First-principles data

Calculations on a Zn atom (bonded to 5 O; 2.75 Å from the defect) at interstitial H (charge +1; as a hydroxyl; nearest metals In at 2.5 Å, In at 2.7 Å, In at 2.7 Å, In at 2.7 Å and Zn at 2.7 Å) in a-In–Ga–Zn–O with cation ratio In:Ga:Zn = 2:2:1 with DFT (r2SCAN) (remark: not checked against measurements; a learned potential made the glass; includes a lasting rearrangement of the glass; without the cell's charged background, about 0.2 eV higher per unit of positive charge; with the core hole its sign may differ) yield an initial-state Zn 1s binding energy relative to the average for zinc in the defect-free film of -0.29 eV and an initial-state Zn 1s core-level shift (CLS) from the same atom's binding energy in the pristine structure of 0.12 eV.
With ωB97M-V//ωB97X-D3(BJ), we obtain for the pre-reaction complex of the gas-phase addition MoOCl3 + NH3 → Mo(NH2)(OH)Cl3 (S = 1/2) (remark: not checked against measurements) an enthalpy at 298 K with respect to the infinitely separated reactants of -129.8 kJ/mol.
Calculations on gaseous BiH2(OiPr) with PBE0-D3(BJ) yield a d_Bi-H (central atom-ligand bond) of 1.802 angstrom, a d_Bi-O (central atom-ligand bond) of 2.062 angstrom, a central Bi atomic charge from intrinsic atomic orbitals of 0.73 e and an atoms-in-molecules (AIM) charge of the central Bi atom of 1.20 e.
Calculations on BiPh3 adsorbed on bare Cu(111) (coverage 0.67 per nm², reacted: split into BiC12H10 (on Cu) and C6H5 (on Cu), 1 Bi-C bond opened) with rev-vdW-DF2 (remark: the same calculation in r2SCAN+rVV10 missed its lab check; other products may be lower) yield an adsorption energy with surface reaction, referenced to the gas-phase molecule (exothermic negative) of -1.93 eV.